Compound	Space group	Case	Functional	Remark	Result
grain-boundary diffusion of Ag along the Σ11 (113)[1-10] symmetric tilt boundary of fcc Ir	-	-	PBEsol	the same calculation in r2SCAN missed its lab check	energy of substitutional Ag above the most favourable Ag configuration there 0.00 eV; energy of the Ag–vacancy pair on the Ir lattice sites above the Ag ground-state configuration there 1.27 eV
a-GaZnO (Ga:Zn = 2:1)	-	Ga atom (neighbours O at 1.85, 1.87, 1.91 and 2.20 Å; nearest metal Ga at 2.82 Å; 4.17 Å from the defect) at an O vacancy holding one H (charge 0; as H on metal; the missing O was bonded to 2 Ga and 1 Zn; nearest metals Ga at 1.6 Å, Zn at 1.8 Å, Ga at 3.0 Å, Zn at 3.3 Å and Ga at 3.4 Å)	HSE06 on r2SCAN geometries	not checked against measurements; a learned potential made the glass; this method's Ga and In couplings were 30 to 70% too small in two measured radicals; the isotropic part lacks core polarization; this form is never the stable one in HSE06	isotropic ⁶⁹Ga hyperfine interaction A_iso 832 MHz; principal value of A(⁶⁹Ga) with the smallest magnitude 792 MHz; intermediate-magnitude principal value of the ⁶⁹Ga hyperfine tensor 794 MHz; ⁶⁹Ga hyperfine principal value (largest in magnitude) 909 MHz
a-As2Se3	-	one H2O molecule, at one cell's lowest site, centred 3.02 Å from the nearest atom of the undisturbed glass, closest contact H to Se 2.50 Å	r2SCAN+rVV10	not checked against measurements; a learned potential made the glass	E_sol (vs. free gas, < 0 if bound) -0.61 eV; vibrational zero-point contribution to the solution energy E_sol 0.06 eV
the gas-phase dissociation Hf(NMe2)3(OH)⁺ → Hf(NMe2)2(OH) + NMe2⁺ (rearranged)	-	-	ωB97M-V//ωB97X-D3(BJ)	not checked against measurements	E_diss at 0 K 2.79 eV
reaction of [Hf(OH)6]²⁻ with C6H6O in water to give [Hf(C6H5O)(OH)5]²⁻ and H2O	-	ligand, in any protonation state: phenolate	LC-ωPBE-D3(BJ)/SMD//B3LYP-D4 with no outer waters	not checked against measurements, and ωB97M-V/SMD's mean absolute error on binding constants is 9.3 log units	log10(Keq) at T = 25 °C 2.8
pristine GaAs(110)	-	C atom (bonded to 3 H and N; one of 8 alike) of intact adsorbed Hf(NMe2)4, coverage 0.74 per nm²	r2SCAN on r2SCAN+rVV10 geometries	-	ground-state q_Bader(C) 0.33 e; QTAIM charge of C in the presence of the core hole, including the hole's charge -0.77 e; Bader electrons gained by the adsorbate upon core-hole creation (overestimates the charge transfer) 0.16; initial-state C 1s CLS range over like atoms (max − min) 0.45 eV
SiH2I2 adsorbed on Si-terminated CoSi2(111) precovered with 3.4 acac per nm²	-	1.49 nm² cell, acac: acetylacetonate	RPBE//rev-vdW-DF2	the same calculation in rev-vdW-DF2 missed its lab check on clean surfaces; the surface itself rearranges; the layer rearranges into a lower form than its reference; the layer has a lower arrangement that the search missed	adsorption energy E_ads (negative = bound) 0.16 eV
TiSi2	Cmcm	migration of the osmium interstitial, axes a < c < b	r²SCAN	-	Bader charge of Os in the lowest-energy configuration -3.51 e; magnetic moment of the osmium atom in the minimum-energy configuration 0 μB; relaxation volume in the lowest-energy state 27.9 Å^3; shortest Os-Si distance in the lowest-energy state 2.22 angstrom; shortest Os-Ti distance in the lowest-energy state 2.78 angstrom
pristine AlN(10-10)	-	surface N atom (bonded to 3 Al, and to Ru of the adsorbate; level with the adsorbate-free surface's top heavy atom; one of 2 alike) beside adsorbed RuCp2 (with a ligand detached from its metal), coverage 1.08 per nm²	r2SCAN on r2SCAN+rVV10 geometries	partly dissociated, with a bond stretched by over 18%	ground-state q_Bader(N) -2.17 e; QTAIM charge of N in the presence of the core hole, including the hole's charge -1.67 e
unsaturated bond on a Ga atom bonded to three N atoms, close to the interface of HfO2 on GaN(0001)	-	0.7 Å into the GaN from interface 1, the Ga face, (0001), of GaN against HfO2, total charge 0, reaction: Ga-H + HF → Ga-F + H2	r2SCAN+rVV10	one path at one site in one model; not checked against measurements	barrier for the forward reaction 0.67 eV; Ea,rev 1.15 eV; energy of reaction (final minus initial state) -0.47 eV
amorphous oxide with a metal composition of In:Ga:Zn = 1:1:2	-	O atom (bonded to 1 In and 2 Zn; 1.56 Å from the defect) at interstitial H (charge -1; as a hydroxyl; nearest metals Zn at 2.2 Å, In at 2.4 Å, Zn at 2.4 Å, Zn at 2.7 Å and Zn at 3.0 Å)	HSE06 on r2SCAN geometries	such values missed their lab check; a learned potential made the glass; it may ionize in a larger cell; metals trap two of the electrons, and in HSE06 such forms are almost never as stable as charge +1	¹⁷O quadrupole coupling constant (C_Q) 3.21 MHz
bare (111)-oriented rhodium surface	-	Cl atom (bonded to 3 Rh of the surface) of the adsorbed product of the step WCl5 → WCl4* + Cl*, coverage 1.01 per nm²	r2SCAN on r2SCAN+rVV10 geometries	the product may have lower forms	ground-state q_Bader(Cl) -0.40 e; QTAIM charge of Cl in the presence of the core hole, including the hole's charge 0.00 e; Bader electrons gained by the adsorbate upon core-hole creation (overestimates the charge transfer) 0.68